DFT results

Task: estimate the HSE06 on r²SCAN+rVV10 geometries result for a polar o-phase (Pca21) ZrO2 (011) film with 6 layers of metal ions and vacuum on both sides (polar axis [001], coverage of 3 H2O per 38 Å² on each face, with 1 H⁺ per 38 Å² shifted from the positive face to the negative face) (remark: this method missed its lab check; sensitive to the arrangement of H; the k-mesh can miss a band edge).
Answer: ionisation energy (from the bulk band edge, polarization's positive face) 7.26 eV and ionisation energy (from the bulk band edge, polarization's negative face) 6.89 eV